Simulation summary

Ag2HgGeS3Te (space group Cm) by r2SCAN → length of lattice vector a 8.347 Å, cell length b 8.044 Å, cell length c 7.191 Å
ZrTaN3 (space group Pnma), (100) surface, 8.6 Å film by r2SCAN → calculated band-gap energy 0.99 eV
Ga₂BP₂Sb (space group #22) by r2SCAN → mean atomic volume 19.5 Å³/atom
MgTi₂C (magnesium titanium carbide) (space group #166), (112̄0) surface, 4.6 Å film by PBEsol → workfunction 3.41 eV
intermetallic RuIr₂Cu₂Al₄ (100) (space group #119), 4.0 Å film by r2SCAN → EA 4.37 eV
intermetallic TiPtPdAu (space group #119) by EAM (force field) → G_VRH 33.46 GPa, Hill Young's modulus EH 94.29 GPa, elastic constant C11 192.7 GPa, elastic constant C12 148.0 GPa, elastic constant C13 169.6 GPa, elastic constant C33 210.2 GPa
LuPtAl (space group Pnma), (100) surface, 10.0 Å film by HSE06 → calculated band-gap energy 0.00 eV
Zr5NbC6 (space group C2/m), neutral B interstitial, 36-atom cell by r2SCAN → maximum displacement of a host atom from its unrelaxed position 0.454 Å
intermetallic Pt₂Pd₇ (112̄0) (space group #162), 9.5 Å film by HSE06 → density of states N(E) averaged over approximately EF ± 0.2 eV 1.065 states/eV per atom
intermetallic PuRh₃ (111) (space group #221), 11.4 Å film by HSE06 (remark: doubtful: it includes the strain energy of another functional's geometry) → surface energy per unit area 1.27 J m-2
GaAlSe₃ (gallium aluminum selenide) (space group #9) by r2SCAN → mean atomic volume 25.1 Å³/atom
In₄P₂AsSb (space group #38) by SG4 (remark: doubtful: it includes the strain energy of another functional's geometry) → formation energy -0.08 eV atom⁻¹
V₉Zn₂Si₁₆ (vanadium zinc silicide) (space group #5), middle pair by PBEsol → density of states N(E) averaged over approximately EF ± 0.4 eV 0.443 states/eV per atom, pair binding energy (negative = bound) 0.174 eV
Ba5Bi2O2 (space group P4/mmm), neutral Ba vacancy (14-fold site), 36-atom cell, from the pure elements by PBEsol (remark: doubtful) → formation energy 3.88 eV
TiCrC (titanium chromium carbide) (space group #160) by r2SCAN → length of lattice vector a 2.975 Å, cell length c 13.24 Å
Fr2Na3I5 (space group C2/m), (010) surface, 7.4 Å film by HSE03 (remark: doubtful: it includes the strain energy of another functional's geometry) → surface energy per unit area 0.16 J m-2
intermetallic Ru₂IrCo₂ (space group #160) by LDA → density of states N(E) averaged over approximately EF ± 0.4 eV 1.387 states/eV per atom, degree of spin polarisation around EF -2.59 %, highest spin moment of any atom 0.885 μB
LaBiTe (lanthanum bismuth telluride) (space group #62), (100) surface, 16.0 Å film by r2SCAN → nearest-neighbor distance averaged over all atoms 3.267 Å, separation of the film's two opposite outermost atomic planes 14.68 Å, smallest interatomic separation 3.047 Å
intermetallic Ba₃Au₃Ag₂ (010) (space group #63), 11.6 Å film by LDA → density of states N(E) averaged over approximately EF ± 0.2 eV 0.435 states/eV per atom
MoCoNi2 (space group Cmcm) by TM (remark: doubtful: it includes the strain energy of another functional's geometry) → formation energy -0.03 eV atom⁻¹
intermetallic Ag₄Al₅ (space group #139) by r2SCAN → calculated band-gap energy 0.00 eV
intermetallic Pt₂AgSn₄ (space group #166), substitutional gallium on the tin site (4-fold site), 1 in 16 by r2SCAN-L (remark: doubtful: it includes the strain energy of another functional's geometry) → energy of substitution -0.23 eV
intermetallic IrRhCoCu (112̄0) (space group #156), 6.6 Å film by PBEsol → density of states N(E) averaged over approximately EF ± 0.2 eV 1.247 states/eV per atom, degree of spin polarisation around EF -18.89 %, highest spin moment of any atom 1.902 μB
ThPt2 (space group I4/mmm), (001) surface, 21.5 Å film by PBEsol → workfunction 3.62 eV